DFT results

Task: estimate the r2SCAN+rVV10//rev-vdW-DF2 result for formation of cyclo[C(CHCH2)CCHCHCH]* and H* from cyclo[C(CHCH3)CCHCHCH]* on the Ru(10-15) facet (remark: not checked against measurements).
Answer: reaction energy E_rxn, non-interacting separate adsorbates -0.75 eV

Task: estimate the HSE06-D3(BJ)//r2SCAN+rVV10 result for the reaction [C8H17S]* + Mo(CO)6 → [C8H17S]Mo(CO)5* + CO at a full inhibitor layer of 1-octanethiol (bound by OctSH + OH* → C8H17S* + H2O; 4.5 per nm²) on amorphous Al2O3 with 7.2 OH per nm² (1.11 nm² cell) (remark: not checked against measurements; one patch of a glass that a learned potential made; the slab has a lower form).
Answer: reaction energy to the adsorbed products, relative to the separated reactants 2.15 eV